Relaxed structures from a DFT study of Fe on B's site in free-standing monolayer h-BN

They can include metastable forms and reference structures, such as a clean host or a free molecule. Learned potentials proposed many of the starting structures, and made any amorphous part.

A slab (B80FeN81, charge +2, net moment 3 μB), relaxed in r2SCAN+rVV10:
162
Lattice="22.4948 0 0 -11.2474 19.4811 0 0 0 16" pbc="T T F"
B 11.248 6.494 7.248
N -1.25 12.266 7.243
N 1.25 12.266 7.243
B 0 12.987 7.24
N 0 14.43 7.242
B 7.506 0.002 7.348
B 9.999 0.001 7.276
B 12.496 0.001 7.275
B 14.99 0.002 7.348
N 7.5 1.444 7.345
N 9.998 1.444 7.273
N 12.497 1.444 7.273
N 14.995 1.444 7.345
B 8.75 2.166 7.298
B 11.248 2.165 7.264
B 13.745 2.166 7.297
N 8.749 3.608 7.285
N 11.248 3.608 7.257
N 13.746 3.608 7.285
B 7.502 4.331 7.31
B 9.999 4.33 7.261
B 12.496 4.33 7.261
B 14.993 4.331 7.309
N 5.001 5.773 7.345
N 7.5 5.772 7.285
N 9.998 5.772 7.252
N 12.497 5.772 7.252
N 14.996 5.773 7.285
N 17.494 5.773 7.345
B -3.754 6.499 7.349
B 3.755 6.499 7.349
B 6.251 6.495 7.298
B 8.749 6.494 7.261
B 13.746 6.494 7.261
B 16.244 6.495 7.298
N -3.75 7.938 7.299
N -1.25 7.938 7.323
N 1.25 7.938 7.323
N 3.751 7.938 7.299
N 6.249 7.937 7.274
N 8.749 7.936 7.257
N 11.248 7.936 7.252
N 13.747 7.936 7.257
N 16.246 7.937 7.274
B -5 8.659 7.276
B -2.501 8.66 7.292
B 0 8.66 7.301
B 2.501 8.66 7.292
B 5 8.659 7.276
B 7.499 8.658 7.265
B 9.998 8.657 7.261
B 12.497 8.657 7.261
B 14.996 8.658 7.265
N -4.999 10.101 7.264
N -2.499 10.101 7.262
N 0 10.101 7.263
N 2.5 10.101 7.262
N 4.999 10.101 7.264
N 7.499 10.1 7.273
N 9.998 10.1 7.285
N 12.497 10.1 7.286
N 14.996 10.1 7.274
B -6.248 10.821 7.276
B -3.749 10.823 7.26
B -1.25 10.823 7.254
B 1.25 10.823 7.254
B 3.749 10.823 7.26
B 6.249 10.821 7.276
B 8.748 10.82 7.298
B 11.248 10.819 7.31
B 13.747 10.82 7.298
N -6.248 12.264 7.299
N -3.749 12.266 7.262
N 3.749 12.266 7.262
N 6.248 12.264 7.299
N 8.748 12.263 7.345
N 13.747 12.263 7.346
B -7.496 12.98 7.349
B -4.998 12.985 7.292
B -2.499 12.987 7.254
B 2.499 12.987 7.254
B 4.998 12.985 7.292
B 7.497 12.98 7.348
N -4.998 14.429 7.323
N -2.499 14.43 7.263
N 2.5 14.43 7.263
N 4.998 14.429 7.322
B -3.748 15.151 7.301
B -1.249 15.152 7.254
B 1.25 15.152 7.253
B 3.748 15.151 7.301
N -3.748 16.595 7.322
N -1.249 16.595 7.262
N 1.25 16.595 7.261
N 3.748 16.595 7.322
B -2.497 17.317 7.292
B 0 17.317 7.26
B 2.498 17.317 7.292
N -2.497 18.76 7.299
N 0 18.76 7.264
N 2.498 18.76 7.298
B 6.256 2.169 7.402
B 16.239 2.169 7.402
N 6.252 3.609 7.37
N 16.244 3.609 7.37
B 5.006 4.333 7.403
B 17.489 4.333 7.402
N -2.503 5.778 7.411
N 2.503 5.778 7.411
B -1.252 6.5 7.394
B 1.253 6.5 7.394
N 11.248 12.262 7.37
B 9.998 12.978 7.402
B 12.497 12.978 7.403
N -7.495 14.424 7.411
N 7.495 14.424 7.41
B -6.244 15.146 7.394
B 6.244 15.146 7.393
N -6.244 16.592 7.45
N 6.244 16.592 7.449
B -4.992 17.315 7.393
B 4.992 17.315 7.393
N -4.992 18.76 7.411
N 4.992 18.76 7.41
B 5.022 0.005 7.512
B 17.473 0.005 7.511
N 5.005 1.446 7.503
N 17.49 1.446 7.503
N 3.755 3.611 7.504
N 18.74 3.611 7.503
B 2.515 4.347 7.513
B 19.98 4.347 7.513
N 0 5.778 7.451
N 9.997 14.424 7.503
N 12.498 14.424 7.504
B 8.741 15.129 7.512
B 13.754 15.129 7.512
B 3.767 2.174 7.586
B 18.728 2.175 7.585
N -1.259 3.631 7.635
N 1.259 3.631 7.635
B 0 4.351 7.581
B 11.248 15.132 7.586
N -8.732 16.575 7.635
N 8.733 16.575 7.633
B -7.479 17.306 7.58
B 7.48 17.306 7.579
N -7.473 18.756 7.635
N 7.474 18.756 7.633
B 2.566 0.009 7.83
B 19.929 0.009 7.828
N 2.511 1.45 7.771
N 19.984 1.45 7.77
B 1.29 2.217 7.83
B 21.205 2.217 7.83
N 11.248 16.581 7.77
B 9.973 17.255 7.828
B 12.523 17.254 7.83
N 0 1.599 8.118
N -9.863 18.681 8.116
N 9.864 18.682 8.113
Fe -0.001 -0.001 8.76

A slab (B80FeN81, charge +1, net moment 2 μB), relaxed in r2SCAN+rVV10:
162
Lattice="22.4948 0 0 -11.2474 19.4811 0 0 0 16" pbc="T T F"
B 10 0.002 7.286
B 12.495 0.002 7.285
N 9.998 1.444 7.281
N 12.497 1.444 7.28
N 14.995 1.445 7.348
B 8.752 2.167 7.304
B 11.248 2.167 7.271
B 13.743 2.167 7.302
N 8.749 3.608 7.29
N 11.248 3.608 7.262
N 13.746 3.608 7.289
B 7.504 4.332 7.314
B 9.999 4.331 7.266
B 12.496 4.331 7.265
B 14.992 4.332 7.312
N 7.5 5.772 7.29
N 9.998 5.772 7.257
N 12.497 5.772 7.256
N 14.995 5.772 7.288
N 17.494 5.773 7.348
B 6.253 6.495 7.304
B 8.75 6.494 7.266
B 11.248 6.494 7.253
B 13.745 6.494 7.265
B 16.242 6.495 7.302
N -3.751 7.938 7.307
N -1.25 7.937 7.333
N 1.251 7.937 7.333
N 3.751 7.938 7.308
N 6.25 7.936 7.281
N 8.749 7.936 7.263
N 11.248 7.936 7.257
N 13.746 7.936 7.262
N 16.245 7.936 7.28
B -5.002 8.659 7.285
B -2.501 8.661 7.304
B 0 8.661 7.314
B 2.502 8.661 7.304
B 5.002 8.659 7.285
B 7.5 8.657 7.272
B 9.999 8.656 7.267
B 12.497 8.656 7.266
B 14.995 8.657 7.271
N -4.999 10.101 7.276
N -2.5 10.101 7.277
N 0 10.101 7.279
N 2.5 10.101 7.277
N 5 10.101 7.275
N 7.499 10.1 7.281
N 9.998 10.1 7.29
N 12.497 10.1 7.29
N 14.996 10.1 7.281
B -6.249 10.82 7.286
B -3.75 10.822 7.275
B -1.25 10.823 7.271
B 1.25 10.823 7.271
B 3.75 10.822 7.274
B 6.249 10.82 7.285
B 8.749 10.818 7.304
B 11.248 10.817 7.314
B 13.747 10.818 7.304
N -6.248 12.264 7.31
N -3.749 12.265 7.278
N -1.25 12.266 7.262
N 1.25 12.266 7.262
N 3.75 12.265 7.277
N 6.249 12.264 7.308
B -4.998 12.984 7.306
B -2.499 12.987 7.272
B 0 12.987 7.261
B 2.499 12.987 7.271
B 4.998 12.984 7.304
N -4.998 14.429 7.336
N -2.5 14.43 7.281
N 0 14.431 7.263
N 2.5 14.43 7.28
N 4.999 14.429 7.334
B -3.746 15.15 7.317
B -1.249 15.152 7.273
B 1.249 15.152 7.272
B 3.747 15.15 7.315
N -3.748 16.595 7.336
N -1.249 16.595 7.279
N 1.25 16.595 7.277
N 3.748 16.595 7.334
B -2.496 17.317 7.306
B 0 17.317 7.275
B 2.496 17.317 7.304
N -2.497 18.76 7.31
N 0 18.76 7.276
N 2.498 18.76 7.308
B 7.508 0.003 7.357
B 14.988 0.003 7.353
N 7.5 1.445 7.351
B 6.258 2.17 7.406
B 16.237 2.17 7.403
N 6.252 3.609 7.374
N 16.244 3.609 7.371
B 5.009 4.335 7.405
B 17.487 4.335 7.403
N -2.503 5.778 7.414
N 2.504 5.778 7.416
N 5.001 5.773 7.35
B -1.253 6.502 7.399
B 1.254 6.502 7.4
B 3.756 6.5 7.355
B 18.739 6.5 7.353
N 8.749 12.263 7.35
N 11.248 12.262 7.374
N 13.746 12.263 7.351
B 7.496 12.978 7.355
B 9.998 12.976 7.405
B 12.498 12.976 7.406
B 14.999 12.978 7.357
N -7.495 14.424 7.418
N 7.495 14.424 7.416
B -6.243 15.144 7.403
B 6.243 15.144 7.401
B -4.989 17.315 7.403
B 4.99 17.315 7.4
N -4.992 18.76 7.418
N 4.992 18.76 7.414
B 5.024 0.005 7.516
B 17.471 0.005 7.512
N 5.005 1.446 7.506
N 17.491 1.446 7.502
N 3.755 3.611 7.505
N 18.741 3.611 7.502
B 2.517 4.348 7.514
B 19.979 4.348 7.512
N 0 5.777 7.454
N 9.998 14.424 7.505
N 12.498 14.424 7.506
B 8.74 15.127 7.514
B 13.755 15.127 7.516
N -6.244 16.592 7.458
N 6.244 16.592 7.455
B 3.768 2.175 7.586
B 18.727 2.175 7.582
N -1.259 3.631 7.632
N 1.259 3.631 7.634
B 0 4.352 7.58
B 11.248 15.13 7.585
N -8.732 16.575 7.635
N 8.733 16.575 7.633
B -7.478 17.305 7.583
B 7.478 17.305 7.58
N -7.473 18.756 7.636
N 7.474 18.756 7.632
B 2.567 0.009 7.827
B 19.928 0.009 7.825
N 2.511 1.449 7.768
N 19.984 1.45 7.765
B 1.291 2.218 7.826
B 21.204 2.218 7.825
N 11.248 16.582 7.767
B 9.972 17.253 7.826
B 12.523 17.254 7.827
N 0 1.599 8.111
N -9.863 18.682 8.112
N 9.862 18.681 8.11
Fe -0.002 0 8.747

A slab (B80FeN81, charge +1, net moment 4 μB), relaxed in r2SCAN+rVV10:
162
Lattice="22.4948 0 0 -11.2474 19.4811 0 0 0 16" pbc="T T F"
N 6.252 7.937 7.138
N 8.752 7.934 7.149
B 5.003 8.661 7.134
B 7.502 8.655 7.137
N 2.498 10.104 7.138
N 4.999 10.101 7.121
N 7.5 10.098 7.139
B 3.748 10.823 7.13
B 6.248 10.817 7.137
N 3.746 12.266 7.145
N 8.752 3.608 7.24
N 11.252 3.606 7.239
B 7.507 4.333 7.24
B 10.004 4.329 7.219
B 12.502 4.327 7.249
N 5.005 5.776 7.229
N 7.503 5.772 7.189
N 10.003 5.77 7.189
N 12.502 5.769 7.227
B 3.76 6.507 7.223
B 6.256 6.497 7.18
B 8.754 6.492 7.171
B 11.253 6.49 7.196
B 13.751 6.49 7.245
N 1.25 7.942 7.21
N 3.752 7.943 7.159
N 11.251 7.933 7.186
N 13.75 7.932 7.231
B -2.502 8.662 7.248
B -0.001 8.664 7.212
B 2.501 8.664 7.164
B 10.002 8.653 7.169
B 12.5 8.652 7.212
B 14.998 8.654 7.248
N -5.001 10.101 7.248
N -2.503 10.103 7.219
N -0.003 10.104 7.178
N 10 10.096 7.186
N 12.499 10.097 7.231
B -3.753 10.825 7.236
B -1.253 10.826 7.195
B 1.247 10.826 7.154
B 8.749 10.814 7.18
B 11.248 10.813 7.233
N -3.755 12.269 7.245
N -1.255 12.269 7.196
N 1.246 12.268 7.158
N 6.245 12.26 7.168
N 8.747 12.258 7.231
B -2.504 12.99 7.23
B -0.005 12.99 7.184
B 2.496 12.988 7.163
B 4.995 12.983 7.176
B 7.492 12.971 7.23
N -0.005 14.433 7.205
N 2.496 14.432 7.194
N 4.994 14.427 7.228
B 3.743 15.15 7.232
B -1.254 15.155 7.237
B 1.245 15.153 7.211
N 1.246 16.597 7.24
B 7.502 0.005 7.348
B 9.999 0.002 7.278
B 12.497 0.001 7.28
N 7.499 1.447 7.328
N 10 1.444 7.267
N 12.502 1.443 7.28
B 8.753 2.168 7.275
B 11.252 2.165 7.259
B 13.751 2.164 7.31
N 6.254 3.612 7.305
N 13.753 3.605 7.293
B 5.012 4.34 7.317
B 15 4.327 7.323
N 2.509 5.79 7.299
N 15.002 5.768 7.288
B -3.751 6.497 7.336
B -1.251 6.505 7.339
B 1.256 6.508 7.293
B 16.249 6.49 7.299
N -3.749 7.936 7.276
N -1.251 7.94 7.257
N 16.248 7.933 7.266
B -5 8.658 7.261
N 14.997 10.098 7.254
B 13.747 10.816 7.264
B 16.245 10.82 7.262
N -6.252 12.266 7.291
N 11.247 12.258 7.298
N 13.744 12.262 7.316
B -5.003 12.988 7.286
B 9.995 12.97 7.314
B 14.994 12.981 7.336
N -5.007 14.434 7.326
N -2.506 14.435 7.252
N 7.488 14.413 7.309
B 6.239 15.14 7.308
B -3.754 15.155 7.303
N -3.757 16.6 7.331
N -1.255 16.598 7.259
N 3.746 16.594 7.281
B -2.502 17.32 7.298
B -0.003 17.319 7.254
B 2.495 17.317 7.271
N -2.502 18.763 7.305
N -0.001 18.761 7.267
N 2.5 18.76 7.298
B 14.993 0 7.354
N 15.004 1.442 7.365
B 6.258 2.174 7.367
B 16.25 2.164 7.43
N 3.759 3.621 7.437
N 16.253 3.604 7.397
B 17.499 4.327 7.423
B 2.524 4.365 7.433
N -2.498 5.776 7.388
N 0.003 5.784 7.381
N 17.501 5.767 7.352
B 12.494 12.974 7.357
N -7.504 14.428 7.408
N 9.992 14.414 7.434
B 8.73 15.112 7.436
B -6.252 15.15 7.397
N 6.24 16.586 7.396
B -4.999 17.32 7.402
B 4.989 17.313 7.359
N -5.001 18.765 7.418
N 4.997 18.757 7.407
B 5.014 0.013 7.51
N 17.506 1.439 7.538
N 5.003 1.453 7.482
N 18.754 3.602 7.532
B -2.505 4.345 7.513
B 0.008 4.363 7.544
N 12.491 14.421 7.472
B 13.744 15.131 7.502
N -6.258 16.6 7.456
B 6.233 19.478 7.524
B 3.769 2.188 7.558
B 18.751 2.162 7.631
N -1.247 3.633 7.635
N 1.275 3.659 7.593
B 11.238 15.122 7.551
N 8.717 16.547 7.595
N -8.751 16.583 7.63
B -7.495 17.314 7.58
B 7.475 17.293 7.551
N 7.481 18.746 7.641
N -7.491 18.767 7.634
B 2.549 0.033 7.826
N 20.013 1.435 7.845
N 2.513 1.472 7.782
N 11.231 16.567 7.775
B 12.495 17.255 7.822
B -1.257 2.224 7.892
B 1.298 2.264 7.865
B 9.94 17.224 7.858
B 8.696 19.462 7.889
N -9.887 18.693 8.101
N 0.047 1.65 8.225
N 9.848 18.615 8.215
Fe -11.241 19.476 8.879

A slab (B80FeN81, net moment 5 μB), relaxed in r2SCAN+rVV10:
162
Lattice="22.4948 0 0 -11.2474 19.4811 0 0 0 16" pbc="T T F"
B 9.998 0.001 7.112
B 12.497 0.001 7.112
N 9.997 1.444 7.133
N 12.498 1.444 7.134
B 11.248 2.165 7.139
N -3.751 7.938 7.137
N -1.25 7.938 7.129
N 1.25 7.938 7.128
N 3.751 7.938 7.136
B -5 8.658 7.136
B -2.5 8.659 7.114
B 0 8.659 7.107
B 2.5 8.659 7.113
B 5 8.658 7.135
N -4.999 10.101 7.118
N -2.5 10.101 7.084
N 0 10.101 7.074
N 2.5 10.101 7.084
N 5 10.101 7.118
B -6.249 10.821 7.143
B -3.75 10.822 7.094
B -1.25 10.823 7.069
B 1.25 10.823 7.069
B 3.75 10.822 7.094
B 6.249 10.821 7.143
N -3.749 12.265 7.088
N -1.25 12.266 7.057
N 1.25 12.266 7.057
N 3.75 12.265 7.088
B -4.999 12.986 7.122
B -2.5 12.987 7.069
B 0 12.987 7.053
B 2.5 12.987 7.07
B 4.999 12.986 7.122
N -4.998 14.429 7.137
N -2.499 14.43 7.071
N 0 14.43 7.051
N 2.5 14.43 7.072
N 4.999 14.429 7.138
B -3.749 15.151 7.108
B -1.25 15.152 7.061
B 1.25 15.152 7.062
B 3.749 15.151 7.109
N -3.748 16.595 7.125
N -1.25 16.595 7.07
N 1.25 16.595 7.07
N 3.748 16.595 7.126
B -2.499 17.317 7.102
B 0 17.317 7.074
B 2.499 17.317 7.102
N -2.498 18.76 7.121
N 0 18.76 7.091
N 2.498 18.76 7.121
B 7.502 0.001 7.18
B 14.993 0.001 7.181
N 7.497 1.444 7.2
N 14.998 1.444 7.201
B 8.747 2.165 7.168
B 13.748 2.165 7.168
N 8.748 3.607 7.179
N 11.248 3.608 7.158
N 13.747 3.607 7.18
B 7.498 4.328 7.204
B 9.998 4.329 7.17
B 12.497 4.329 7.171
B 14.997 4.328 7.205
N -2.503 5.779 7.234
N 2.503 5.779 7.233
N 4.999 5.77 7.21
N 7.499 5.771 7.188
N 9.998 5.772 7.179
N 12.497 5.772 7.18
N 14.997 5.771 7.189
N 17.496 5.77 7.211
B -3.752 6.496 7.19
B -1.251 6.497 7.203
B 1.251 6.497 7.202
B 3.752 6.496 7.189
B 6.249 6.492 7.182
B 8.748 6.493 7.181
B 11.248 6.493 7.183
B 13.747 6.493 7.182
B 16.247 6.492 7.183
N 6.249 7.936 7.157
N 8.748 7.936 7.181
N 11.248 7.936 7.193
N 13.747 7.936 7.181
N 16.246 7.936 7.158
B 7.499 8.658 7.167
B 9.998 8.658 7.194
B 12.497 8.658 7.194
B 14.996 8.658 7.168
N 7.499 10.101 7.167
N 9.998 10.101 7.212
N 12.497 10.101 7.212
N 14.996 10.101 7.168
B 8.749 10.823 7.203
B 11.248 10.823 7.235
B 13.746 10.823 7.203
N -6.248 12.264 7.15
N 6.248 12.264 7.15
N 8.749 12.266 7.236
N 13.746 12.266 7.236
B -7.497 12.983 7.21
B 7.497 12.983 7.21
B -6.247 15.149 7.216
B 6.247 15.149 7.217
B -4.996 17.316 7.205
B 4.996 17.316 7.206
N -4.991 18.759 7.231
N 4.992 18.759 7.233
B 6.246 2.165 7.274
B 16.249 2.165 7.275
N 6.249 3.607 7.253
N 16.246 3.607 7.254
B 4.998 4.327 7.277
B 17.497 4.327 7.279
N 0 5.778 7.257
N 11.248 12.265 7.287
B 9.999 12.989 7.308
B 12.496 12.989 7.308
N -7.494 14.423 7.254
N 7.495 14.423 7.255
N -6.243 16.592 7.268
N 6.244 16.592 7.269
B 5.015 0 7.366
B 17.48 0 7.367
N 4.999 1.444 7.383
N 17.496 1.444 7.385
N 3.751 3.607 7.384
N 18.745 3.607 7.385
B -2.508 4.343 7.364
B 0 4.344 7.424
B 2.508 4.343 7.363
N 9.999 14.429 7.413
N 12.496 14.429 7.413
B -8.74 15.138 7.387
B 8.74 15.138 7.388
B -7.485 17.309 7.437
B 7.485 17.309 7.438
B 3.747 2.163 7.504
B 18.749 2.163 7.506
N -1.263 3.638 7.5
N 1.263 3.638 7.499
B 11.248 15.155 7.531
N -8.728 16.569 7.519
N 8.728 16.569 7.52
N -7.465 18.756 7.508
N 7.466 18.756 7.509
N 2.508 1.448 7.765
N 19.987 1.448 7.766
B -1.265 2.229 7.821
B 1.265 2.229 7.821
N 11.248 16.587 7.784
B -9.949 17.272 7.838
B 9.95 17.272 7.838
B -8.684 19.463 7.828
B 8.685 19.463 7.829
N 0 1.663 8.181
N -9.807 18.652 8.193
N 9.807 18.652 8.194
Fe 0 0.004 8.949

A slab (B80FeN81, charge +1, net moment 2 μB), relaxed in HSE06:
162
Lattice="22.4557 0 0 -11.2278 19.4472 0 0 0 16" pbc="T T F"
N 11.228 3.602 7.244
B 9.982 4.323 7.248
B 12.474 4.323 7.247
N 9.981 5.762 7.239
N 12.475 5.762 7.238
B 8.735 6.483 7.248
B 11.228 6.482 7.235
B 13.721 6.483 7.247
N 8.733 7.922 7.244
N 11.228 7.922 7.238
N 13.722 7.922 7.243
B 9.981 8.641 7.247
B 12.475 8.641 7.247
B -1.248 10.805 7.246
B 1.248 10.805 7.246
N -1.248 12.244 7.237
N 1.248 12.244 7.237
B -2.495 12.964 7.247
B 0 12.965 7.235
B 2.495 12.964 7.246
N 0 14.406 7.237
B -1.247 15.126 7.247
B 1.247 15.126 7.247
B 7.494 0.003 7.333
B 9.982 0.002 7.265
B 12.473 0.002 7.264
B 14.962 0.003 7.331
N 7.486 1.442 7.329
N 9.98 1.442 7.261
N 12.475 1.442 7.261
N 14.969 1.442 7.327
B 8.736 2.163 7.284
B 11.228 2.163 7.252
B 13.72 2.163 7.282
N 8.733 3.602 7.271
N 13.722 3.602 7.27
N 16.216 3.602 7.349
B 7.49 4.324 7.294
B 14.966 4.324 7.292
N 4.992 5.762 7.328
N 7.486 5.762 7.271
N 14.969 5.762 7.269
N 17.464 5.762 7.327
B 3.749 6.488 7.332
B 6.242 6.484 7.283
B 16.214 6.484 7.282
B 18.707 6.488 7.331
N -3.744 7.924 7.285
N -1.248 7.923 7.309
N 1.248 7.923 7.309
N 3.744 7.924 7.286
N 6.239 7.922 7.26
N 16.217 7.922 7.259
B -2.497 8.645 7.28
B 0 8.646 7.29
B 2.497 8.645 7.28
B 4.993 8.644 7.263
B 7.487 8.642 7.251
B 14.969 8.642 7.251
B 17.463 8.644 7.263
N -4.991 10.083 7.253
N -2.496 10.083 7.253
N 0 10.083 7.255
N 2.496 10.083 7.253
N 4.991 10.083 7.253
N 7.486 10.083 7.26
N 9.981 10.082 7.27
N 12.475 10.082 7.27
N 14.97 10.083 7.26
B -3.743 10.804 7.251
B 3.743 10.804 7.25
B 6.238 10.801 7.263
B 8.733 10.799 7.282
B 11.228 10.798 7.293
B 13.722 10.799 7.282
B 16.217 10.801 7.263
N -6.238 12.243 7.286
N -3.743 12.244 7.253
N 3.743 12.244 7.253
N 6.238 12.243 7.285
N 8.733 12.242 7.327
N 13.722 12.242 7.327
B -4.989 12.962 7.281
B 4.989 12.962 7.28
B 7.483 12.956 7.331
B 14.972 12.956 7.331
N -4.991 14.405 7.31
N -2.496 14.406 7.256
N 2.496 14.406 7.255
N 4.99 14.405 7.309
B -3.741 15.124 7.291
B 3.74 15.124 7.29
N -3.742 16.567 7.311
N -1.248 16.567 7.254
N 1.248 16.567 7.254
N 3.742 16.567 7.309
B -2.492 17.287 7.282
B 0 17.287 7.252
B 2.492 17.287 7.281
N -2.494 18.728 7.287
N 0 18.728 7.254
N 2.494 18.728 7.286
B 6.246 2.166 7.383
B 16.209 2.166 7.38
N 6.24 3.603 7.352
B 4.999 4.327 7.383
B 17.457 4.327 7.381
N -2.499 5.767 7.391
N 0 5.767 7.431
N 2.499 5.767 7.392
B -1.251 6.49 7.376
B 1.251 6.49 7.376
N 11.228 12.242 7.35
B 9.98 12.954 7.382
B 12.475 12.954 7.382
N -7.483 14.4 7.391
N 7.483 14.399 7.391
B -6.233 15.119 7.376
B 6.233 15.119 7.376
N -6.234 16.564 7.431
N 6.234 16.564 7.43
B -4.982 17.285 7.377
B 4.982 17.285 7.375
N -4.984 18.728 7.393
N 4.984 18.728 7.39
B 5.013 0.005 7.49
B 17.442 0.005 7.487
N 4.995 1.443 7.481
N 17.461 1.443 7.478
N 3.747 3.604 7.481
N 18.709 3.604 7.479
B 2.511 4.34 7.49
B 19.945 4.34 7.488
N 9.98 14.4 7.48
N 12.475 14.4 7.48
B 8.725 15.102 7.489
B 13.73 15.103 7.489
B 3.76 2.171 7.562
B 18.696 2.171 7.559
N -1.256 3.623 7.61
N 1.256 3.623 7.611
B 0 4.344 7.558
B 11.228 15.104 7.562
N -8.719 16.548 7.61
N 8.719 16.548 7.61
B -7.467 17.276 7.556
B 7.466 17.275 7.556
N -7.463 18.724 7.609
N 7.463 18.724 7.608
N 2.505 1.447 7.747
N 19.951 1.447 7.744
N 11.228 16.554 7.747
B 2.561 0.009 7.804
B 19.895 0.009 7.803
B 1.288 2.214 7.809
B 21.168 2.214 7.807
B 9.955 17.224 7.807
B 12.5 17.224 7.805
N 0 1.598 8.114
N -9.846 18.649 8.105
N 9.845 18.649 8.107
Fe -11.227 19.445 8.765

A slab (B80FeN81, charge +1, net moment 4 μB), relaxed in HSE06:
162
Lattice="22.4557 0 0 -11.2278 19.4472 0 0 0 16" pbc="T T F"
N 3.745 7.929 7.145
N 6.24 7.923 7.13
N 8.736 7.92 7.145
B 2.497 8.65 7.15
B 4.994 8.646 7.125
B 7.489 8.64 7.133
N 2.493 10.087 7.13
N 4.99 10.084 7.117
N 7.486 10.08 7.139
B 1.245 10.808 7.148
B 3.742 10.805 7.126
B 6.237 10.799 7.137
N 3.74 12.246 7.145
B 11.231 2.161 7.247
N 8.736 3.601 7.227
N 11.232 3.6 7.226
B 7.492 4.324 7.225
B 9.985 4.321 7.207
B 12.48 4.32 7.234
N 4.994 5.765 7.21
N 7.489 5.762 7.177
N 9.984 5.76 7.18
N 12.48 5.759 7.213
B 3.752 6.495 7.202
B 6.244 6.485 7.166
B 8.738 6.481 7.163
B 11.232 6.479 7.187
B 13.726 6.478 7.229
N -1.249 7.927 7.233
N 1.248 7.929 7.191
N 11.231 7.919 7.181
N 13.726 7.919 7.219
N 16.22 7.919 7.246
B -4.992 8.643 7.242
B -2.498 8.648 7.228
B 9.983 8.637 7.166
B 12.478 8.637 7.205
B 14.971 8.639 7.233
B -0.002 8.65 7.194
N -4.992 10.084 7.236
N -2.498 10.087 7.207
N -0.003 10.088 7.167
N 9.982 10.078 7.186
N 12.476 10.079 7.227
N 14.97 10.081 7.244
B -3.746 10.806 7.227
B -1.251 10.808 7.187
B 8.733 10.795 7.18
B 11.228 10.794 7.232
N -3.748 12.248 7.242
N -1.252 12.249 7.194
N 1.244 12.248 7.157
N 6.235 12.239 7.17
N 8.732 12.237 7.231
B 7.48 12.949 7.23
B -2.499 12.968 7.229
B -0.004 12.968 7.184
B 2.492 12.966 7.163
B 4.987 12.961 7.177
N -0.005 14.409 7.207
N 2.492 14.407 7.195
N 4.987 14.403 7.228
B -1.252 15.129 7.239
B 1.243 15.128 7.212
B 3.738 15.125 7.231
N 1.245 16.568 7.239
B 7.489 0.005 7.339
B 9.981 0.002 7.271
B 12.475 0.001 7.27
B 14.968 0 7.338
N 7.485 1.444 7.315
N 9.982 1.442 7.257
N 12.479 1.441 7.267
N 14.978 1.44 7.344
B 6.245 2.169 7.35
B 8.737 2.163 7.263
B 13.727 2.16 7.292
N 6.241 3.605 7.287
N 13.728 3.599 7.273
B 5.001 4.331 7.295
B 14.974 4.319 7.298
N 0.002 5.775 7.349
N 2.503 5.779 7.271
N 14.975 5.758 7.265
N 17.469 5.757 7.32
B -3.745 6.487 7.304
B -1.25 6.494 7.309
B 1.252 6.497 7.266
B 16.22 6.479 7.274
N -3.744 7.924 7.251
B 13.723 10.796 7.258
B 16.216 10.801 7.253
N -6.241 12.244 7.286
N 11.227 12.236 7.295
N 13.721 12.24 7.311
B 9.978 12.947 7.311
B -4.994 12.965 7.283
B 14.969 12.956 7.331
N -4.997 14.409 7.324
N -2.502 14.41 7.254
N 7.476 14.389 7.306
B -3.747 15.128 7.303
B 6.229 15.115 7.305
N -3.75 16.571 7.33
N -1.253 16.57 7.259
N 3.741 16.566 7.276
B -2.497 17.29 7.296
B -0.003 17.289 7.252
B 2.491 17.287 7.266
N -2.498 18.73 7.299
N -0.001 18.729 7.261
N 2.496 18.728 7.288
B 16.222 2.161 7.403
N 3.75 3.613 7.41
N 16.224 3.598 7.367
B 17.468 4.32 7.39
B 2.517 4.356 7.403
N -2.495 5.767 7.352
B 12.473 12.95 7.352
N -7.49 14.402 7.403
N 9.975 14.389 7.426
B -6.241 15.123 7.393
B 8.716 15.087 7.429
N 6.231 16.559 7.389
B -4.991 17.29 7.397
B 4.982 17.283 7.35
N -4.993 18.732 7.409
N 4.99 18.725 7.391
B 5.004 0.012 7.497
B 17.452 -0.001 7.502
N 4.991 1.449 7.464
N 17.476 1.438 7.509
B 3.758 2.183 7.534
N 18.721 3.597 7.495
B -2.502 4.339 7.475
B 0.005 4.356 7.51
N 12.47 14.395 7.464
B 11.219 15.094 7.539
B 13.721 15.102 7.494
N -6.246 16.57 7.451
B 7.464 17.266 7.538
B 18.718 2.161 7.599
N -1.247 3.629 7.599
N 1.269 3.651 7.562
N 8.705 16.522 7.583
N -8.734 16.551 7.621
B -7.481 17.282 7.571
N -7.48 18.734 7.622
N 7.472 18.716 7.62
B 2.546 0.035 7.812
N 19.978 1.437 7.815
N 2.503 1.468 7.758
B 1.289 2.26 7.84
N 11.213 16.538 7.756
B 9.926 17.197 7.836
B 12.476 17.216 7.813
B -1.257 2.226 7.864
B 8.684 19.434 7.86
N -9.857 18.646 8.125
N 0.04 1.651 8.212
N 9.839 18.591 8.188
Fe 0.003 -0.001 8.883
